With HSE06, we obtain for tetragonal RbGdS$_4$ (#125) a calculated minimum direct energy gap of 2.49 eV.

With r2SCAN, we obtain for Ga3SiCN3 (Pm) an electronic dielectric constant of 5.60.

Calculations on AgZrF6 (I4/m) (wavelength: 193) with HSE06 with independent particles yield a HSE06 absorption coefficient at 193 nm of 29.41 per μm, a HSE06 high-frequency dielectric constant in the independent-particle approximation of 2.13 and an Abbe number ν$_d$ calculated with HSE06 bands of 22.5.

Calculations on monoclinic Li$_2$MnCrO$_4$ (#15) with HSE06 yield a calculated band gap E$_g$ of 3.29 eV.

With HSE06, we obtain for La2O2(SO4) (C2/c) a calculated band gap E$_g$ of 6.80 eV. In the lab, it shows a band gap of 5.3 eV (monoclinic).

With r2SCAN, we obtain for trigonal lutetium oxysulfide (Lu$_2$O$_2$S) (#164) a volume per atom of 15.4 Å³ per atom.

With isotropic Eliashberg theory in r2SCAN, we obtain for orthorhombic Nb$_2$BN (#63) a r2SCAN-based critical temperature within the isotropic Migdal–Eliashberg formalism of 3.4 K.

With r2SCAN+U, we obtain for tetragonal Mg$_2$VO$_3$ (#139) a largest site-resolved magnetic moment of 2.18 Bohr magnetons, a saturation magnetisation μ_0M_s of 0.00 T and a lowest energy among non-FM spin configurations, referenced to FM of -199 meV per magnetic atom.

With linear response in r2SCAN, we obtain for Ba2Nb5O9 (P4/mmm) a λ$_{ep}$ (r2SCAN, with any SOC correction) of 0.21.

Calculations on a (110) slab of orthorhombic Ta$_2$Pd$_3$Se$_8$ (#55) with r2SCAN yield an IP of 5.47 eV.

Calculations on Mg2PN3 (Cmc21) with r2SCAN yield a lattice thermal conductivity along the most conductive direction at 300 K (BTE, r2SCAN) of 32.26 W/m·K.

Calculations on Y4O4S3 (Amm2) with HSE06 yield a calculated minimum direct energy gap of 3.09 eV and a calculated band gap with SOC of 3.09 eV.

With DD-RSH-CAM with spin-orbit coupling, we obtain for monoclinic Si(SeO$_4$)$_2$ (#15) a calculated band gap E$_g$ of 7.86 eV.

Calculations on trigonal ordered Ga$_{0.5}$Al$_{0.5}$N (#156) with r2SCAN+rVV10 yield a calculated Kane parameter E$_p$ for the transition across the lowest direct bandgap of 7.85 eV.

With r2SCAN, we obtain for monoclinic Sc$_2$Zr (#12) (remark: the magnetic order is undecided) a magnetic moment of 0.20 μB/atom.

Calculations on monoclinic Li$_2$SnSe$_3$ (#9) with DD-RSH-CAM with spin-orbit coupling yield a calculated E$_g$^dir − E$_g$ (DD-RSH-CAM) of 0.00 eV.

Calculations on monoclinic Cu$_2$Ga$_2$TeSe$_3$ (#5) with strained cells' stresses (r2SCAN+rVV10) yield a P-wave modulus (AMSET input) of 110 GPa.

With HSE06, we obtain for monoclinic Cd$_2$Sb$_2$AsI (#15) a calculated minimum direct energy gap of 1.39 eV.

Calculations on orthorhombic Ti$_4$AgIn (#65) with r2SCAN yield a formation enthalpy of -0.14 eV atom⁻¹.

With r2SCAN+U, we obtain for tetragonal ZnNiGeO$_4$ (#91) a compression modulus of 193 GPa.

Calculations on monoclinic PbSe$_3$ (#11) with a photodiode's simulation (drift-diffusion, with HSE06's gap and AMSET on r2SCAN's bands) yield a photodiode 3 dB bandwidth of 1.42 GHz, an efficiency-bandwidth product of 1.42 GHz, a saturation photocurrent per unit area of 257.2 A/cm² and a QE at 780 nm of 100 %.

Calculations on orthorhombic V$_4$SiC$_2$ (#63) with r2SCAN yield a formation enthalpy of -0.61 eV atom⁻¹.

Calculations on Ti3Nb (Fm-3m) with r2SCAN yield a magnetic moment of 0.00 μB/atom.

With r2SCAN, we obtain for δ-Ce$_{11}$O$_{20}$ a formation enthalpy of -3.75 eV atom⁻¹.